First-principles data

Task: estimate the rVV10 result for InGaAsP (space group P1, #1) (remark: doubtful: it includes the strain energy of another functional's geometry).
Answer: E_mix (ref. InGaP2 and InGaAs2, both Cmmm) 5.807 meV per atom